{"formula": "Na-Y-Pd compound NaYPd₁₀", "sg": "#191", "xc": "PBEsol", "a-axis lattice constant [angstrom]": 5.212, "lattice constant c [angstrom]": 8.784, "ρ [g/cc]": 9.451, "nearest-neighbor distance averaged over all atoms [angstrom]": 2.692, "shortest Na nearest-neighbour distance [angstrom]": 3.009, "longest center-to-vertex distance in the Na coordination polyhedron [angstrom]": 3.009}
{"formula": "L12 Pd₃Mn", "sg": "#221", "xc": "PBE", "magnetization M [μ_B/atom]": 1.13}
{"formula": "Y₂RuFeSi₂ (yttrium ruthenium iron silicide)", "sg": "#115", "xc": "PET-OMat-S (machine-learned potential)", "remark": "without LO-TO splitting", "top zone-centre optical mode [cm⁻¹]": 384}
{"formula": "NbOBrI", "case": "2D form, +1.5% in-plane biaxial strain", "xc": "PBE", "ionization potential [eV]": 5.50}